[GAM] LaIrAu (P-6m2) (remark: doubtful: it relaxed to a cell whose proportions differ from the given one's by over 8%; without LO-TO splitting): highest-frequency Γ mode without LO–TO splitting = 137 cm⁻¹
[PET-OMAD-S (machine-learned potential)] ZnHg3S4 (Amm2) (remark: without LO-TO splitting): highest-frequency Γ mode without LO–TO splitting = 309 cm⁻¹
[PET-MAD-S 1.6 (machine-learned potential)] PdAl2 (Fm-3m), +2.4% biaxial strain in the (001) plane (remark: without LO-TO splitting): highest-frequency Γ mode without LO–TO splitting = 294 cm⁻¹
[MACE-MPA-0 (machine-learned potential)] La4Pt3O8 (I4/mmm), on the lattice of La4Ni3O8 (remark: without LO-TO splitting): highest-frequency Γ mode without LO–TO splitting = 563 cm⁻¹
[PET-OMat-S (machine-learned potential)] Mn4Rh4BiSb3 (P-43m) (remark: without LO-TO splitting): highest-frequency Γ mode without LO–TO splitting = 204 cm⁻¹
[PET-MAD-S 1.6 (machine-learned potential)] SrIrCuZn (R3m) (remark: without LO-TO splitting): highest-frequency Γ mode without LO–TO splitting = 237 cm⁻¹
[r2SCAN+D3(BJ)] BSe (boron monoselenide) (R-3m) (remark: without LO-TO splitting): highest-frequency Γ mode without LO–TO splitting = 1044 cm⁻¹
[r2SCAN] ScGe2SbSe5 (Cm) (remark: without LO-TO splitting): highest-frequency Γ mode without LO–TO splitting = 239 cm⁻¹
[PET-MAD-S 1.6 (machine-learned potential)] Au2ZnGeS4 (I-42m), on the lattice of Ag2ZnGeS4 (remark: without LO-TO splitting): highest-frequency Γ mode without LO–TO splitting = 322 cm⁻¹
[r2SCAN] MgCdBe4Te6 (P3m1) (remark: without LO-TO splitting): highest-frequency Γ mode without LO–TO splitting = 493 cm⁻¹
[SevenNet-l3i5 (machine-learned potential)] KBa2SbO5 (Immm) (remark: without LO-TO splitting): highest-frequency Γ mode without LO–TO splitting = 586 cm⁻¹
[PET-MAD-S 1.6 (machine-learned potential)] Nb3V2Cr (Cmmm), +2.4% biaxial strain in the (001) plane (remark: without LO-TO splitting): highest-frequency Γ mode without LO–TO splitting = 241 cm⁻¹
[r2SCAN] Ba2V3O9 (P21) (remark: without LO-TO splitting): highest-frequency Γ mode without LO–TO splitting = 948 cm⁻¹
[r2SCAN+D3(BJ)] InBrCl2 (P1) (remark: without LO-TO splitting): highest-frequency Γ mode without LO–TO splitting = 277 cm⁻¹
[MACE-MPA-0 (machine-learned potential)] A15 iron, +2.4% biaxial strain in the (001) plane, other dimensions held (remark: without LO-TO splitting): highest-frequency Γ mode without LO–TO splitting = 270 cm⁻¹
[HSE06] Li3LaSb2 (P-3m1) (remark: without LO-TO splitting): highest-frequency Γ mode without LO–TO splitting = 373 cm⁻¹